Computed values

Formula	Space group	Method	Average volume per atom [Å³/atom]
tetragonal PbSi3	P-4m2, tetragonal	DFT-r2SCAN	24.4